[RPBE] germanium adatom on molybdenum (211) (remark: the same calculation in r2SCAN+rVV10 missed its lab check on barriers): surface migration energy by the hopping mechanism, easiest direction = 0.415 eV, second-lowest directional hopping barrier for surface diffusion = 1.474 eV, exchange-mechanism migration barrier of the adatom at the surface = 1.584 eV
[PBEsol] zirconium adatom on platinum (111) (remark: the same calculation in r2SCAN+rVV10 missed its lab check on barriers): surface migration energy by the hopping mechanism, easiest direction = 0.209 eV
[r2SCAN+rVV10] sulfur adatom on rhodium (110) (remark: this method missed its lab check on barriers; the slab's magnetism may be an artefact): surface migration energy by the hopping mechanism, easiest direction = 0.414 eV, second-lowest directional hopping barrier for surface diffusion = 0.655 eV
[RPBE] a single Zn adatom on Cu(110) (remark: the same calculation in r2SCAN+rVV10 missed its lab check on barriers): surface migration energy by the hopping mechanism, easiest direction = 0.210 eV, second-lowest directional hopping barrier for surface diffusion = 0.478 eV, exchange-mechanism migration barrier of the adatom at the surface = 0.255 eV